Calculated properties

La2ZnPtO6 (space group R-3, #148)
functional: HSE06
formation energy per atom: -2.3 eV atom⁻¹

AgInGeTe4 (space group I-4, #82)
functional: r2SCAN
B0: 25 GPa

ScRu6P4 (space group P-6m2, #187)
functional: HSE06
computed energy band gap: 0.0 eV

FePt (space group P4/mmm), on the lattice of TaPt
functional: LDA
lowest optical phonon frequency at Γ (imaginary shown as negative): 110.7 cm-1